Calculated properties

ordered Hg0.5Zn0.5Se in Cm was studied in Stillinger-Weber (force field), where its bulk modulus equals 58 GPa.
Within DFT-r2SCAN, a neutral Ta vacancy in TaNiP in Pnma (24-atom cell) is found to have a mean outward shift of the defect site's first shell of neighbours of -0.029 Å and a largest shift of a host atom of 0.127 Å.
Rh incorporated on the Sr sublattice in tetragonal strontium hafnate (1 in 6) was studied in DFT-PBEsol, where its net spin moment of the cell equals 3 μB and its largest spin moment on one atom equals 2.030 μB.
Within PBEsol+DMFT, In incorporated on the Mn sublattice in Fe3MnSe4 in P-42m (1 in 4) is found to have a largest lasting moment of a d shell in the paramagnet of 2.499 μB and a largest instantaneous moment of a d shell of 2.740 μB.